{"formula": "ordered Sc4Se2.5S0.5", "sg": "Immm, no. 71", "xc": "DFT (r2SCAN)", "mean distance from Se to its 6 nearest neighbours [Å]": 2.682}
{"formula": "PtLu2 (010)", "sg": "Pnma, no. 62", "case": "9.2 Å film", "xc": "hybrid DFT (HSE06)", "density of states within about 0.2 eV of the Fermi level [states/eV per atom]": 0.663}
{"formula": "Al2Zn2Mg (100)", "sg": "I4/mmm, no. 139", "case": "11.6 Å film", "xc": "hybrid DFT (HSE06)", "remark": "doubtful: it includes the strain energy of another functional's geometry", "surface energy [J/m2]": 1.07}
{"formula": "PtIrSi (110)", "sg": "F-43m, no. 216", "case": "11.9 Å film", "xc": "HISS+SOC", "work function [eV]": 5.17}
{"formula": "Pb4STe3", "sg": "C2/m", "case": "(100) surface, 21.8 Å film", "xc": "WC", "ionization energy [eV]": 5.10}
{"formula": "Fe4MnHf5 (110)", "sg": "P4/mmm, no. 123", "case": "8.8 Å film", "xc": "hybrid DFT (HSE06)", "remark": "doubtful", "work function [eV]": 4.38}
{"formula": "Zn3Au4Sc", "sg": "P4/mmm, no. 123", "case": "neutral Sc-on-Zn antisite defect (site 1 of 3), 32-atom cell", "xc": "DFT (r2SCAN)", "mean outward shift of the defect site's first shell of neighbours [Å]": 0.040, "largest shift of a host atom [Å]": 0.041}
{"formula": "CaLaZn", "sg": "I4mm", "case": "neutral Ca-on-Zn antisite, 27-atom cell", "xc": "optB88-vdW", "density of states within about 0.4 eV of the Fermi level [states/eV per atom]": 1.075}
{"formula": "La5Si3O", "sg": "Fmmm", "case": "Ga substituting for Si (9-fold site), 1 in 12", "xc": "hybrid DFT (HSE06)", "density of states within about 0.4 eV of the Fermi level [states/eV per atom]": 0.612}
{"formula": "LaNi3Zn2", "sg": "Cmcm", "case": "(110) surface, 12.2 Å film", "xc": "WC", "density of states within about 0.2 eV of the Fermi level [states/eV per atom]": 0.677}
{"formula": "Lu4Na4Se5S3", "sg": "Cm, no. 8", "xc": "PET-OMAD-S (machine-learned potential)", "energy of formation [eV/atom]": -1.59}
{"formula": "Cd2Zn2Mn3Sc2", "sg": "Fmm2, no. 42", "xc": "DFT-PBEsol", "density of states within about 0.4 eV of the Fermi level [states/eV per atom]": 0.787, "energy of mixing from Sc2Mn3Zn4 and Sc2Mn3Cd4 in the Fmmm structure [meV/atom]": 1.187}